At the HSE06, as a correction to r2SCAN+rVV10 level, the (001) surface plane of KMgP [P4/nmm] shows an ionisation energy by HSE06 of 2.20 eV and an electron affinity by HSE06 of -0.69 eV.
At the HSE06, as a correction to r2SCAN+rVV10 level, the (001) surface of Ca3Al2O6 [I4/mmm] shows an ionisation energy by HSE06 of 5.15 eV and an electron affinity by HSE06 at the most stable face of 0.90 eV.
At the HSE06, as a correction to r2SCAN+rVV10 level, the (0001) surface plane of InS (indium(II) sulfide) [P63/mmc] shows an ionisation energy by HSE06 of 6.16 eV and an electron affinity by HSE06 of 4.47 eV.
According to HSE06, as a correction to r2SCAN+rVV10, the (121) surface plane of chrysoberyl-type beryllium chromite has an ionisation energy by HSE06 of 7.44 eV and an electron affinity by HSE06 of 2.83 eV.
According to HSE06, as a correction to r2SCAN+rVV10, the (10-1) surface plane of LiGaMo2O8 [P-1] (remark: about 0.5 eV more on a face of like energy) has an ionisation energy by HSE06 of 9.21 eV and an electron affinity by HSE06 of 4.41 eV.
At the HSE06, as a correction to r2SCAN+U+rVV10 level, the (100) surface plane of galaxite (manganese aluminum oxide) shows an ionisation energy by HSE06 of 5.65 eV and an electron affinity by HSE06 at the most stable face of 1.04 eV.
At the HSE06, as a correction to r2SCAN+rVV10 level, the (0001) surface of Te4O9 [R-3] shows an ionisation energy by HSE06 of 7.37 eV and an electron affinity by HSE06 at the most stable face of 3.65 eV.
According to HSE06, as a correction to r2SCAN+rVV10, the (100) surface plane of Hg2BeTe3 [Cmc21] has an ionisation energy by HSE06 of 5.27 eV and an electron affinity by HSE06 at the most stable face of 4.05 eV.
According to HSE06, as a correction to r2SCAN+U+rVV10, the (001) surface of MnHAsO4·H2O [P21] (remark: about 0.4 eV less on a face of like energy; a learned potential puts a cut that couldn't be used 0.49 J/m² lower) has an ionisation energy by HSE06 of 7.45 eV and an electron affinity by HSE06 at the most stable face of 3.70 eV.
At the HSE06, as a correction to r2SCAN+rVV10 level, the (11-20) surface plane of InAsO3 [R3m] (remark: a learned potential puts a cut that couldn't be used 0.08 J/m² lower) shows an ionisation energy by HSE06 of 8.50 eV and an electron affinity by HSE06 at the most stable face of 3.95 eV.
According to HSE06, as a correction to r2SCAN, the (100) surface plane of BaSrMgTeO6 [F-43m] (remark: from the mean of two faces 1.7 eV apart; about 0.9 eV less on a face of like energy) has an ionisation energy by HSE06 of 6.04 eV and an electron affinity by HSE06 of 1.70 eV.
When GaSe (phase not stated) is measured, the ionisation energy is 5.4 eV and the electron affinity is 3.35 eV. At the HSE06, as a correction to r2SCAN+rVV10 level, the (0001) surface of beta-GaSe [P63/mmc] shows an ionisation energy by HSE06 of 5.35 eV and an electron affinity by HSE06 of 3.59 eV.
According to HSE06, as a correction to r2SCAN+U+rVV10, the (100) surface of Sr2NiWO6 [I4/m] (remark: about 0.9 eV less on a face of like energy) has an ionisation energy by HSE06 of 7.08 eV and an electron affinity by HSE06 at the most stable face of 2.75 eV.
According to HSE06, as a correction to r2SCAN+rVV10, the (010) surface plane of Sb(BF4)F4 [Cmcm] has an ionisation energy by HSE06 of 12.11 eV and an electron affinity by HSE06 of 5.08 eV.
According to HSE06, as a correction to r2SCAN+rVV10, the (100) surface plane of CsYZnTe3 [Cmcm] (atoms: as cut) (remark: a learned potential puts a cut that couldn't be used 0.06 J/m² lower) has an ionisation energy by HSE06 of 4.58 eV and an electron affinity by HSE06 of 2.60 eV.
At the HSE06, as a correction to r2SCAN+rVV10 level, the (010) surface plane of LiAlSe2 (lithium aluminum diselenide) [Pna21] shows an ionisation energy by HSE06 of 6.89 eV and an electron affinity by HSE06 at the most stable face of 2.67 eV.
At the HSE06, as a correction to r2SCAN+rVV10 level, the (100) surface plane of HgMnCl4 [P2/m] shows an ionisation energy by HSE06 of 7.92 eV and an electron affinity by HSE06 at the most stable face of 4.83 eV.
At the HSE06, as a correction to r2SCAN+U+rVV10 level, the (10-10) surface plane of MgCrTi(PO4)3 [R3c] shows an ionisation energy by HSE06 of 9.66 eV and an electron affinity by HSE06 at the most stable face of 5.85 eV.
At the HSE06, as a correction to r2SCAN+rVV10 level, the (103) surface plane of Ag3InAl2Se6 [I-4] shows an ionisation energy by HSE06 of 6.16 eV and an electron affinity by HSE06 at the most stable face of 4.25 eV.
According to HSE06, as a correction to r2SCAN+rVV10, the (31-2) surface plane of ordered Ba0.2Sr0.8O [C2/m] has an ionisation energy by HSE06 of 4.45 eV and an electron affinity by HSE06 at the most stable face of 0.06 eV.
According to HSE06, as a correction to r2SCAN+U+rVV10, the (31-1) surface plane of Ca2Mn3O8 [C2/m] (remark: about 3.4 eV less on a face of like energy) has an ionisation energy by HSE06 of 7.32 eV and an electron affinity by HSE06 at the most stable face of 3.96 eV.
According to HSE06, as a correction to r2SCAN+rVV10, the (11-2) surface plane of KAlTe2 [C2/c] (remark: about 0.6 eV more on a face of like energy; a learned potential puts a cut that couldn't be used 0.11 J/m² lower) has an ionisation energy by HSE06 of 4.52 eV and an electron affinity by HSE06 at the most stable face of 1.67 eV.
At the HSE06, as a correction to r2SCAN+U+rVV10 level, the (100) surface plane of BiNiO(AsO4) [P-1] shows an ionisation energy by HSE06 of 6.48 eV and an electron affinity by HSE06 at the most stable face of 2.12 eV.
According to HSE06, as a correction to r2SCAN+rVV10, the (211) surface plane of Pb2Y2O7 [Fd-3m] (atoms: as cut) has an ionisation energy by HSE06 of 6.03 eV and an electron affinity by HSE06 of 3.69 eV.
At the HSE06, as a correction to r2SCAN+rVV10 level, the (11-20) surface of La2CoGaO6 [R-3] shows an ionisation energy by HSE06 of 7.26 eV and an electron affinity by HSE06 of 3.56 eV.
At the HSE06, as a correction to r2SCAN+rVV10 level, the (110) surface plane of AgMgGaTe3 [C2221] (remark: about 0.4 eV more on a face of like energy) shows an ionisation energy by HSE06 of 5.30 eV and an electron affinity by HSE06 at the most stable face of 3.36 eV.
At the HSE06, as a correction to r2SCAN+rVV10 level, the (100) surface plane of β-chromium(III) arsenate (remark: about 1.4 eV more on a face of like energy; a learned potential puts a cut that couldn't be used 0.24 J/m² lower) shows an ionisation energy by HSE06 of 7.16 eV and an electron affinity by HSE06 at the most stable face of 2.86 eV.
At the HSE06, as a correction to r2SCAN+rVV10 level, the (011) surface of Pt4Te3I4 [P-1] shows an ionisation energy by HSE06 of 5.96 eV and an electron affinity by HSE06 of 4.76 eV.
According to HSE06, as a correction to r2SCAN+rVV10, the (110) surface plane of Heusler Fe2TiSi has an ionisation energy by HSE06 of 4.67 eV and an electron affinity by HSE06 of 2.74 eV.
At the HSE06, as a correction to r2SCAN+rVV10 level, the (010) surface plane of NaTbZnSe3 [Cmcm] (remark: 4f levels left out) shows an ionisation energy by HSE06 of 4.97 eV and an electron affinity by HSE06 at the most stable face of 2.07 eV.
At the HSE06, as a correction to r2SCAN+rVV10 level, the (11-20) surface plane of CdGaPS [R3m] shows an ionisation energy by HSE06 of 6.02 eV and an electron affinity by HSE06 at the most stable face of 3.69 eV.
According to HSE06, as a correction to r2SCAN+rVV10, the (110) surface plane of ZnGa2GeN4 [I-42m] has an ionisation energy by HSE06 of 6.62 eV and an electron affinity by HSE06 of 3.62 eV.